When an O atom (in a molecule with no bond to the surface; bonded to H and S; donating an H bond to O) of intact adsorbed MeSO3H on amorphous SiO₂ surface at a coverage of 4.1 Si-CH₃ groups per nm² (adsorption density 0.69 nm⁻²) is calculated with PBEsol ΔSCF on r2SCAN+rVV10 geometries (remark: its lab check passed, but had no case like this; one small patch, and a learned potential made the glass), the O 1s XPS binding energy referred to the vacuum level of the surface before adsorption and calibrated to a single measured peak is 538.18 eV and the O 1s BE shift from the substrate signal is 0.87 eV.

When a surface O atom (bonded to 2 Al, and to Hf of the adsorbate; accepting an H bond from O; level with the adsorbate-free surface's top heavy atom) beside the adsorbed product of the step O-H* + HfCl4 → O-HfCl3* + HCl on hydroxylated α-Al2O3(0001), with 15.3 bridging OH per nm² (coverage 0.73 per nm²) is calculated with PBEsol ΔSCF on r2SCAN+rVV10 geometries (remark: its lab check passed, but had no case like this; the product may have lower forms), the O 1s XPS binding energy referred to the vacuum level of the surface before adsorption and calibrated to a single measured peak is 534.24 eV and the O 1s BE shift from the substrate signal is -0.10 eV.

We ran HSE06 ΔSCF on r2SCAN+rVV10 geometries on a surface O atom (bonded to 2 H and Hf; donating an H bond to O; 0.1 Å above the adsorbate-free surface's top heavy atom) beside intact adsorbed ZrCl4 on hydroxylated monoclinic HfO2(-111), with 2.3 terminal OH and 2.3 bridging OH per nm² (coverage 0.76 per nm²) (remark: its lab check passed, but had no case like this; at best metastable, as a reacted form is lower; a bond of the surface opens) and found that its O 1s XPS binding energy referred to the vacuum level of the surface before adsorption and calibrated to a single measured peak is 538.87 eV and its O 1s BE shift from the substrate signal is 3.68 eV.